WC-type niobium nitride (at 3 GPa) was studied in PBEsol, where its volume change equals -0.872 %.
hcp Re (P63/mmc) (at 5 GPa) was studied in PBEsol, where its volume change equals -1.226 %.
Within PBEsol, hexagonal lanthanum oxysulfide (at 2 GPa) is found to have a volume change of -1.770 %.
Within PBEsol, CaMg2Bi2 (P-3m1) (at 4 GPa) is found to have a volume change of -8.399 %.
Within PBEsol, wurtzite indium nitride (P6₃mc, No. 186) (at 1.5 GPa) is found to have a volume change of -1.062 %.
MoP (P-6m2) (at 6 GPa) was studied in PBEsol, where its volume change equals -2.409 %.
Within PBEsol, wurtzite zinc oxide (P6₃mc, No. 186) (at 8 GPa) is found to have a volume change of -4.757 %.
calcite-type scandium borate (at 4.5 GPa) was studied in PBEsol, where its volume change equals -2.536 %.
tetragonal KLiTe (P4/nmm, No. 129) (at 4 GPa) was studied in PBEsol, where its volume change equals -12.80 %.
tetragonal perovskite lead titanate (at 5 GPa) was studied in PBEsol, where its volume change equals -5.992 %.
Within r²SCAN, α-germanium telluride (at 2 GPa) is found to have a volume change of -5.374 %.
Within PBE+D3(BJ), rhombohedral cadmium chloride (R3̄m, No. 166) (at 3 GPa) is found to have a volume change of -9.774 %.
AlB2-type HfB2 (P6/mmm) (at 2.5 GPa) was studied in PBEsol, where its volume change equals -0.924 %.
Within r²SCAN+D3(BJ), brucite H₂MgO₂ (P3̄m1, No. 164) (at 3 GPa) is found to have a volume change of -4.230 %.
geikielite (magnesium titanate) (R3̄, No. 148) (at 7.5 GPa) was studied in PBEsol, where its volume change equals -3.911 %.
layered LiCoO2 (R-3m) (at 6 GPa) was studied in PBEsol, where its volume change equals -3.464 %.
layered α-lithium aluminate (at 3 GPa) was studied in PBEsol, where its volume change equals -2.003 %.
Within PBEsol, hcp Cd (P63/mmc) (at 4 GPa) is found to have a volume change of -5.379 %.
Within PBEsol, trigonal GaN₂Sc (P3m1, No. 156) (at 10 GPa) is found to have a volume change of -5.674 %.
Within PBEsol, hexagonal La2O3 (P-3m1) (at 2 GPa) is found to have a volume change of -1.636 %.
Within PBEsol, hexagonal AuGeSc (P6₃mc, No. 186) (at 10 GPa) is found to have a volume change of -7.274 %.
Within PBEsol, nickeline (NiAs) (P63/mmc) (at 15 GPa) is found to have a volume change of -7.770 %.
Within PBEsol, wurtzite boron phosphide (at 6 GPa) is found to have a volume change of -3.263 %.
anatase TiO2 (I41/amd) (at 1.5 GPa) was studied in PBEsol, where its volume change equals -0.829 %.
Within PBEsol, δ-tungsten carbide (at 7.5 GPa) is found to have a volume change of -1.762 %.
rutile GeO2 (P42/mnm) (at 1.5 GPa) was studied in PBEsol, where its volume change equals -0.650 %.
Within PBEsol, tetragonal AsB₂Sb (P4̄m2, No. 115) (at 8 GPa) is found to have a volume change of -5.709 %.
Hf2Ge (I4/mcm) (at 6 GPa) was studied in PBEsol, where its volume change equals -3.834 %.
Within rev-vdW-DF2, graphite (carbon) (P6₃/mmc, No. 194) (at 4 GPa) is found to have a volume change of -6.853 %.
Within r²SCAN, tetragonal yttrium dicarbide (I4/mmm, No. 139) (at 12 GPa) is found to have a volume change of -8.334 %.
Within PBEsol, γ-CuTi (P4/nmm, No. 129) (at 3 GPa) is found to have a volume change of -1.937 %.
tetragonal calcium carbide (at 10 GPa) was studied in r²SCAN, where its volume change equals -12.13 %.